Calculated properties

Within r²SCAN+SOC, the point defect V_W⁰ in monoclinic TaWSi4 (C2/m) (36-atom cell) is found to have a density of states within about 0.4 eV of the Fermi level of 0.279 states/eV per atom.
Within WC, a neutral Ti-on-Ge antisite in Ti2SiGe (C2/m) (under +2.4% of biaxial strain in the (001) plane (on the ordered crystal's own axes), 36-atom cell) is found to have a density of states within about 0.4 eV of the Fermi level of 0.719 states/eV per atom.
Na4PdAu3Pb4 (C222) was studied in GGA-PBE, where its density of states within about 0.4 eV of the Fermi level equals 0.300 states/eV per atom.
The point defect V_Zr⁰ in rhombohedral HfZrSe4 (R-3m) (24-atom cell) was studied in r²SCAN, where its density of states within about 0.4 eV of the Fermi level equals 0.150 states/eV per atom.
Within r²SCAN, the point defect B_i⁰ in monoclinic Na2Au2PbGe (Cm) (24-atom cell) is found to have a density of states within about 0.4 eV of the Fermi level of 0.245 states/eV per atom.
Si7C (P-4m2) was studied in r²SCAN, where its density of states within about 0.4 eV of the Fermi level equals 0.045 states/eV per atom.
Within LDA, tetragonal Li2Sn5 (P4/mbm) (remark: doubtful) is found to have a density of states within about 0.4 eV of the Fermi level of 0.349 states/eV per atom.
RuSi2 (Fm-3m) was studied in r²SCAN, where its density of states within about 0.4 eV of the Fermi level equals 0.587 states/eV per atom.